Simulation summary

| Crystal | Symmetry | Functional | Result |
|---|---|---|---|
| Fe2(O2)F5 | No. 74 | r2SCAN+U | shear modulus G 24.1 GPa; E 59.1 GPa; Poisson's ratio σ 0.22; ρ 3.41 g/cm^3; incompressibility K 16.7 GPa; A^U 5.3 |
| Pd2MnAl | No. 123 | r²SCAN | Fermi-level density of states 0.25 per eV per atom |
| RbNaAsS3 | No. 12 | r2SCAN+rVV10 shifted to the HSE06 gap | computed absorption onset energy minus bandgap 0.07 eV; photon energy hν at the 10 per micron onset of direct absorption 2.86 eV; direct contribution to the absorption coefficient at 589 nm 0.00 per μm; limiting efficiency of a 0.5-micrometre-thick solar cell based on the direct absorption spectrum 10.7 % |
| Ta4Nb2C5 | No. 12 | r²SCAN | ratio of absorption cross-section to particle volume for a small sphere suspended in water at wavelengths of 400 to 700 nm 14 μm²/μm³; ratio of absorption cross-section to particle volume for a small sphere suspended in water at wavelengths of 700 to 1350 nm 4.0 μm²/μm³ |